DFT results

[RPBE on rescaled r²SCAN geometries] tetragonal N5 Ta4 (I4/m), neutral V_Ta, Δμ_Ta = 0 relative to the pure element (remark: not checked against measurements): formation energy = 1.86 eV
[r²SCAN+rVV10 on rescaled r²SCAN geometries] tetragonal N2 Ta1 Ti1 (I41/amd), neutral V_Ta, reconstructed configuration, one Ti moved to give V_Ti + Ti_Ta, Ta removed to a reservoir of the pure element (remark: not checked against measurements; the real crystal is probably full of vacancies, unlike this ideal one): formation energy = -0.57 eV